compound	symmetry	theory	result
Ca2YTaO6	#7	r2SCAN	stiffness coefficient c44 69.3 GPa; stiffness coefficient c55 73.7 GPa; stiffness coefficient c66 62.5 GPa; stiffness coefficient c15 -4.4 GPa; stiffness coefficient c25 -13.9 GPa; stiffness coefficient c35 14.8 GPa
Ba2AlSbSe5	#36	r²SCAN+rVV10	Sb quadrupolar coupling magnitude 176 MHz; highest NQR transition frequency for Sb 52.9 MHz